{"compound": "AsIn₃Sb₂", "space_group": "P3̄m1", "method": "GGA-PBEsol", "bulk modulus [GPa]": 60}